First-principles data

Within r2SCAN+rVV10, PtBi2Te (R-3m, rhombohedral) is found to have a unscreened plasma energy of free electrons of 7.98 eV, a least unscreened plasma energy over polarisations of 7.61 eV, a lowest plasmon of 7.30 eV, a plasmonic quality −ε1/ε2 at 633 nm of 1.3, a sunlight absorbed by an opaque piece of 20 % and a daylight through a 10 nm film of 19 %.

SrIn7Sn4 (P-1, triclinic) was studied in DFT-r2SCAN, where its energy of formation equals -0.11 eV per atom.